At the DFT (PBEsol) level, Fe on the Ni site (FeNi) in Al₄Co₂CuNi [P4mm, #99] (on 1 of 4 sublattice sites) shows a N(E) within ~0.4 eV of EF of 0.441 states/eV per atom, a total spin moment per cell of 0.000 μ_B and a largest single-site spin moment (m_max) of 0.001 μ_B.